DFT results

## clean c-TaN(100) with a distorted structure, surface N atom (bonded to 3 Ta, and to W of the adsorbate; 0.7 Å above the adsorbate-free surface's top heavy atom) beside intact adsorbed W(NtBu)2(NMe2)2, coverage 0.65 per nm²
r2SCAN+rVV10 results
remark: the thin slab distorts; the surface is metastable, as it has a lower form; at best metastable, as a reacted form is lower; a bond of the surface opens
minimum bond distance r_min(N–Ta): 1.90 Å
length of the longest nitrogen–tantalum bond: 2.40 Å
length of the N-W bond to the adsorbed species: 1.94 Å